Calculations on La3Bi7 [Cmmm, orthorhombic] with r2SCAN yield a volumetric mass density of 9.74 g/cm3, an energy above the convex hull of competing phases of 73 meV/atom, a crystal binding energy relative to isolated atoms of 3.49 eV atom⁻¹ and a density of states at the Fermi level of 0.55 per eV per atom. With HSE06, we obtain for MgHfN2 [I41/amd, tetragonal] a calculated Eg (direct) of 1.78 eV and a calculated Eg^SOC of 1.72 eV. With r2SCAN, we obtain for Al4SiC4 [Pnma, orthorhombic] a modulus of rigidity (G) of 135 GPa and a Young's modulus of elasticity of 324 GPa. With r2SCAN+U, we obtain for Na4FeO3 [Cc, monoclinic] a net spin moment of 0.00 μ_B/atom. Calculations on Hf4C3Sb [P63/mmc, hexagonal] with G0W0 from r2SCAN yield a G0W0 electron lifetime at 2 eV of 9.7 fs, an electron inelastic mean free path λ at 2 eV in the G0W0 approximation of 3.9 nm and an electron inelastic mean free path λ at 5 eV in the G0W0 approximation of 0.9 nm. Calculations on Ni4(PO4)3 [I-42d] (temperature: 100, grain: 60) with Boltzmann equation in r2SCAN+U (remark: without scattering by electrons or spins; metallic, and in good metals electrons carry most of the heat; the lattice part leaves out scattering by electrons, so may be too high) yield a r2SCAN+U BTE lattice thermal conductivity κ_lat at 100 K, averaged over x, y and z of 30.94 W/mK, a minimum over directions of the lattice thermal conductivity κl at 100 K from Boltzmann transport using r2SCAN with a Hubbard U correction of 22.60 W/mK, a κ_lat anisotropy ratio (max/min) at 100 K from BTE calculations using r2SCAN with a Hubbard U correction of 1.55 and a mean LTC in 60 nm grains at 100 K from Boltzmann transport calculations using r2SCAN with a Hubbard U correction of 6.77 W/mK. With r2SCAN, we obtain for MnFeB2 [Amm2, orthorhombic] a mean interband contribution to Im ε between 800 and 2500 nm of 24.4, an average 700–1350 nm optical absorption per particle volume for a small spherical nanoparticle in water of 5.3 μm² per μm³ and an average 400–700 nm optical absorption per particle volume for a small spherical nanoparticle in water of 15.1 μm² per μm³. Calculations on ullmannite-type BiIrTe with r2SCAN yield an average volume per atom of 23.6 Å^3/atom. With derived from AMSET without the carriers' screening of phonons (r2SCAN's bands fitted to HSE06's, with spin-orbit coupling), and from the phonons' Boltzmann equation (r2SCAN), we obtain for CuCdAlS3 [Cm, monoclinic] a ZT_max (p-type, T = 600 K, κph scaled from 300 K) of 0.17. Calculations on Al2Te2Se [Cc, monoclinic] with r2SCAN+rVV10 yield an incompressibility of 30 GPa. Calculations on pyrochlore La2Hf2O7 [Fd-3m] with HSE06, with a core hole yield a HSE06 site-to-site O 1s BE range (max − min) of 0.32 eV. With ensemble Monte Carlo (on r2SCAN's valleys corrected by HSE06), we obtain for wurtz-stannite Ag2CdGeS4 a (v_peak − vd(2E_peak))/v_peak for electrons of 28 %, an electron vd,max of 1.73 10⁷ cm/s, an electric field to reach 90% of the maximum electron drift velocity of 37 kV/cm, a μe along the field (Monte Carlo) of 540 cm²/(V s), a field E_peak of maximum electron drift velocity of 49 kV/cm and a mean electron energy ⟨E⟩ (F = 100 kV/cm) of 0.698 eV. With r2SCAN+rVV10, we obtain for Sc5SiTe4 [R-3m, rhombohedral] a net spin moment of 0.00 μ_B/atom. With phonons alone in r2SCAN, at 300 K, we obtain for Ti2GeC MAX phase [P63/mmc] a r2SCAN electron mean free path at 300 K of 7.4 nm. With r2SCAN, we obtain for Ce2Tc [Pnma, orthorhombic] an average volume per atom of 25.1 Å^3/atom. With r2SCAN+rVV10, we obtain for Co2Ga2Ge [P-3m1, trigonal] a volumetric mass density of 8.33 g/cm3, an energy above the convex hull of competing phases of 12 meV/atom, a crystal binding energy relative to isolated atoms of 4.19 eV atom⁻¹ and a density of states at the Fermi level of 0.60 per eV per atom.